MgCd₂S₂Te(112̄0) surface (P3m1, #156), slab thickness = 8.5 Å; HSE06; theoretical band gap 2.40 eV
Ga3SeS2 (Cm), sheet, 1 layer; HSE06+D3(BJ); theoretical smallest direct gap 3.312 eV
Ta₅W₂ (R3̄m, #166), neutral Ta-on-W antisite (Ta_{W}), 28-atom supercell; r²SCAN; mean outward shift of the defect site's first shell of neighbours 0.035 Å; largest shift of a host atom 0.059 Å
NdIrP (I4₁md, #109); N12; magnetic moment 1.08 μB/atom
MgZr, thin (001)-oriented layer, thickness ≈ 10 Å, indexed as {100} in the underlying cubic cell; PBEsol; density of states within about 0.2 eV of the Fermi level 1.395 states/eV per atom
Na2Ba2UO2S4 (P-1), neutral Ba vacancy, 44-atom cell, from the pure elements; PBEsol; formation energy 6.17 eV
NaMg₂AlS₄(100) surface (I4̄2m, #121), slab thickness = 9.0 Å; PBEsol; electron affinity 3.96 eV
TaCo₂Al(110) surface (Fm3̄m, #225), slab thickness = 6.2 Å; PBEsol; surface energy 2.39 J/m2
InGa₅PSb₅ (P3m1, #156), neutral Ga-site vacancy (V_{Ga}) (site 5 of 5), 36-atom supercell; r²SCAN (remark: doubtful: the moment doesn't fit the electron count, so bands are partly filled on this k-mesh); theoretical gap between filled and empty levels 0.000 eV
Co₅Te₆, thin (101̄1)-oriented layer, ~11 Å thick, outermost Te replaced by Se; r²SCAN; work function 4.78 eV
Ba₂Sr₇ (P3̄m1, #164), neutral Ba self-interstitial (Baᵢ), 36-atom supercell, Ba-rich conditions; PBEsol; formation energy 1.46 eV
Ru₂Cu₃Al₅ (C2/m, #12); HSE06; volume 14.0 Å³/atom
Pt₂Cu₃Al₄ (P2/m, #10), neutral B interstitial (Bᵢ), vs. pure elements, 36 atoms/cell; r²SCAN; formation energy 0.91 eV
Mg4GaSn (P4/mmm), (101) surface, 15.2 Å film; OFR2 (remark: doubtful); density of states within about 0.2 eV of the Fermi level 0.385 states/eV per atom
Rb₂Se₂O₇ (C2/c, #15), P atom occupying an O lattice site (P_{O}) (site 1 of 4), on 1 of 28 sublattice sites; HSE06; lattice constant a 13.67 Å; lattice constant b 8.051 Å; lattice constant c 7.850 Å; mean distance from the doped site to its 2 nearest neighbours 2.322 Å; change in volume per atom 2.504 %
Ti₃Pt₂PdZn₂Al(010) surface (Amm2, #38), slab thickness = 19.3 Å; r2SCAN+SOC; work function 4.50 eV